The ligand transfer F* + SiCl2(CH3)2 → Cl* + SiFCl(CH3)2, which hands Cl to a top Ga atom (originally bonded to 5 F) on GaF₃(01-12) at its fivefold site (2.01 nm² cell) was studied in ωB97M-V//r²SCAN+rVV10 (remark: r2SCAN+rVV10 missed its lab check on barriers), where its Ea from the adsorbed state equals 0.45 eV, its apparent activation barrier relative to the separated reactants equals -0.62 eV and its reverse barrier height referenced to the adsorbed products equals 1.02 eV. The reaction Si3H8(g) + H* → SiH3* + Si2H6(g) (exchange with a surface group; the molecule's Si atom gives one of its own H atoms to the leaving group, and takes the surface's) at a surface Si atom on H-covered Si₀.₇₅Ge₀.₂₅(001)-2×1, coherently strained to Si (−1.0% in-plane strain) (2.36 nm² cell) was studied in HSE06-D3(BJ)//r²SCAN+rVV10 (remark: not checked against measurements; one random arrangement of the alloy), where its Ea from the adsorbed state equals 2.00 eV, its relative energy of the transition state (zero = separated reactants) equals 1.33 eV, its Eb,rev referenced to the adsorbed products equals 2.03 eV and its energetic span of the reaction path, desorption included (largest rise from any state to a later one) equals 2.00 eV.